Calculated properties

With HISS, we obtain for a regular C-C bond near the interface of SiO2 on the polar faces of 4H-SiC (model 4) (1.1 Å into the 4H-SiC from interface 1, the Si face, (0001), of 4H-SiC against SiO2, total charge 0, reaction: C-C + H2S → C-SH + H-C) (remark: one path at one site in one model; an end point may not be fully relaxed; more than one step, with one saddle converged; not checked against measurements) an apparent reaction barrier measured from the isolated neutral site and gaseous H₂S of 4.95 eV.